MoSi2-type Al2Os by HSEsol => calculated minimum direct energy gap 2.09 eV, calculated energy gap including spin-orbit interaction 1.02 eV, mass per unit volume 9.99 g/cm^3, E_compound − E_competing phases -106 meV/atom
fluorite-type PbF2 by hybrid DFT (HSE06) => calculated minimum direct energy gap 5.86 eV; vs experimental value: band gap 5.0 eV (CaF2 type, approximate)
KLi2BO3 [Pnma] by hybrid DFT (HSE06) => calculated minimum direct energy gap 5.97 eV
MnMgNa2O4 [P2/c, No. 13] by r²SCAN+U => calculated minimum direct energy gap 2.82 eV
Cu2ZnSnTeSe3 [Cm] by HSEsol => calculated minimum direct energy gap 0.57 eV, calculated energy gap including spin-orbit interaction 0.48 eV, mass per unit volume 5.88 g/cm^3, E_compound − E_competing phases 18 meV/atom
Co3As2O8 [P21/c, No. 14] by r²SCAN+U => calculated minimum direct energy gap 2.73 eV
In2ZnCu2S5 [Cm, No. 8] by hybrid DFT (HSE06) => calculated minimum direct energy gap 1.16 eV
PbCa2O4 [Pbam, No. 55] by hybrid DFT (HSE06) => calculated minimum direct energy gap 3.02 eV